Calculated properties

Calculations on Cl4 Na10 O3 (I4/mmm, #139) with DFT-HSE06 yield a calculated band gap of 3.57 eV.
With DFT-HSE06, we obtain for Br2 Sr1 (Pnma, #62) a calculated band gap of 5.64 eV.
Calculations on HgGeTe (Pnma) with DFT-HSE06 (remark: without spin-orbit coupling) yield a calculated band gap of 0.00 eV.
With DFT-r2SCAN, we obtain for Ag2BeSiSe4 (I-4) a calculated band gap of 1.89 eV.
With DFT-r2SCAN, we obtain for Al2 O3 (R-3, #148) a calculated band gap of 6.34 eV. As measured, Al2 O3 (phase not stated) has a band gap of 8.8 eV.
With DFT-HSE06, we obtain for B1 Cr1 O4 Pb1 (Pnma, #62) a calculated band gap of 3.57 eV.
Calculations on half-Heusler YNiSb with DFT-r2SCAN yield a calculated band gap of 0.40 eV.
Calculations on Cd1 K2 Sb2 Sr1 (Pmc2_1, #26) with DFT-HSE06 yield a calculated band gap of 0.86 eV.
Calculations on In1 S2 Sc1 (P6_3/mmc, #194) with r2SCANh yield a calculated band gap of 1.08 eV.
With G0W0 with spin-orbit coupling, we obtain for La2 Sr1 Te4 (I-42d, #122) a calculated band gap of 2.03 eV.
Calculations on LiSiB (P63mc) with DFT-HSE06 yield a calculated band gap of 1.30 eV.
Calculations on Ag2 Cd1 Se3 Si1 Te1 (Cm, #8) with DD-r2SCANH with spin-orbit coupling yield a calculated band gap of 1.39 eV.
With DFT-HSE06, we obtain for Ag4 Bi2 O5 (Pnna, #52) a calculated band gap of 2.84 eV.
Calculations on cubic ZrOS (start: HSE06) with GW (G0W0@HSE06) yield a calculated band gap of 4.05 eV.
With DFT-HSE06, we obtain for B1 O3 P1 Sr3 (P6_3/mmc, #194) a calculated band gap of 2.91 eV.
With DFT-HSE06, we obtain for dolomite-type SrMg(CO3)2 a calculated band gap of 7.06 eV.